We ran HSE06 on La$_{2}$ScTiO$_{6}$ in No. 14 and found that its largest atomic spin magnetic moment is 0.723 Bohr magnetons.

We ran HSE06 on the (11-20) facet of Co$_{3}$Ni$_{2}$Ag in No. 187 (6.4 Å film) and found that its theoretical electronic band gap is 0.00 eV.

When Cu3Sn in P63/mmc is calculated with LAK, the near-Fermi-level density of states (DOS, window half-width ≈ 0.4 eV) is 0.251 states/eV per atom.

We ran SevenNet-0 (machine-learned potential) on Y3Bi2S in P-3m1 and found that its softest optical mode frequency at q = 0 (negative if unstable) is 60.99 cm⁻¹.

We ran r2SCAN+D3(BJ)-ATM on the point defect $\mathrm{Va_{O}}^{×}$ in BaIrSbO$_{6}$ in No. 149 (27-atom cell, from the pure elements) (remark: doubtful: it includes the strain energy of another functional's geometry) and found that its formation energy E$_{f}$ is 3.30 eV.

When the (11-20) surface of CoCu5Sn6 in R-3 (3.5 Å film) is calculated with BEEF-vdW (remark: doubtful), the near-Fermi-level density of states (DOS, window half-width ≈ 0.2 eV) is 0.496 states/eV per atom.

When the (110) facet of Zr$_{5}$Ru$_{4}$Ni in No. 123 (6.8 Å film) is calculated with r2SCAN+rVV10, the work function is 4.31 eV.

We ran HISS on AgInP2Se6 in P-31c and found that its average electron effective mass is 0.23 m_e.